## tetragonal lithium indate, +3.6% biaxial strain in the (100) plane
HSE06@PBE results
computed minimum vertical band gap: 3.826 eV